Compound & Symmetry & System & Functional & Remark & E_seg at the most favorable fault site, negative for attraction to the fault [eV] \\
\hline
Si & #227 & Pt interstitial at the (111) intrinsic stacking fault, charge 0 & r2SCAN (VASP) & not checked against measurements & -0.425 \\